First-principles data

Q: What does PBEsol give for ZnAl$_4$As$_4$Se [No. 160]?
A: The elastic stiffness coefficient c$_{13}$ is 37.79 GPa, the elastic stiffness coefficient c$_{33}$ is 135.2 GPa, the elastic stiffness coefficient c$_{44}$ is 32.80 GPa, the polycrystalline Poisson's ratio ν (Hill average) is 0.275, the polycrystalline longitudinal elastic wave velocity v$_l$ is 5.457 km/s and the isotropic aggregate V$_S$ is 3.041 km/s.

Task: estimate the r2SCAN result for the neutral point defect V$_{\mathrm{As}}$ (site 2 of 6) in Ga$_7$PAs$_6$ [No. 160] (42-site supercell).
Answer: mean radial displacement of the defect's first coordination shell (positive outward) -0.231 Å and max. displacement of host atoms 0.495 Å

Task: estimate the PBEsol result for the point defect Pt$_{\mathrm{Pb}}$ in rocksalt PbTe (1/16 substitution) (remark: doubtful).
Answer: energy of substitution 1.85 eV

Q: What does r2SCAN give for the point defect Hf$_{\mathrm{In}}$ in InGaB$_2$P$_4$ [No. 38] (1/4 substitution)?
A: The energy of substitution is -0.27 eV.

Task: estimate the HSE06 result for a neutral S vacancy (next to 1 Cd, 2 Hg and 1 Zn) in CdHgZn2S4 [Pm] (32-atom cell).
Answer: computed maximum bandgap in the neighbourhood of the Fermi energy 2.459 eV and computed HOMO-LUMO energy gap ΔE$_{HL}$ 2.459 eV

Task: estimate the HSE06 result for a (100) slab of Sr$_2$TiPtO$_6$ [No. 87] (8.2 Å thick film).
Answer: computed E$_g$^dir 1.551 eV

Task: estimate the PBEsol result for CsCl-type LaTl [Pm-3m].
Answer: average DOS within approximately ±0.2 eV of the Fermi level 0.938 states/eV per atom and average v$_F$ 2.670 10⁵ m/s

Q: What does PBEsol+D3(BJ) give for Ba$_2$SrMgSi$_2$ [No. 26] (remark: doubtful: it includes the strain energy of another functional's geometry)?
A: The alloy formation enthalpy from the Pnma parent compounds BaSrSi and BaMgSi is 21.37 meV per atom.

Q: What does HSE12s give for a (101) slab of Zr$_2$Ni$_2$Au [No. 127] (10.4 Å thick film)?
A: The average DOS within approximately ±0.2 eV of the Fermi level is 0.550 states/eV per atom.

Task: estimate the r²SCAN0 result for the point defect Sc$_{\mathrm{Ca}}$ in tetragonal CaWO$_4$ (1/8 substitution).
Answer: computed maximum bandgap in the neighbourhood of the Fermi energy 4.811 eV, computed HOMO-LUMO energy gap ΔE$_{HL}$ 0.000 eV, total spin magnetic moment of the cell 1 μ_B and highest spin magnetic moment among all atomic sites 0.213 μ_B

Task: estimate the HSE06 result for a neutral O interstitial in CsRb2IrO4 [I-4m2] (32-atom cell, from the pure elements) (remark: doubtful: it includes the strain energy of another functional's geometry).
Answer: formation energy E$_f$ 0.06 eV

Task: estimate the HSE06 result for the neutral point defect V$_{\mathrm{Co}}$ in ScCo$_2$ [No. 227] (Sc-rich limit, 24-atom supercell) (remark: doubtful: it includes the strain energy of another functional's geometry).
Answer: formation energy E$_f$ 0.48 eV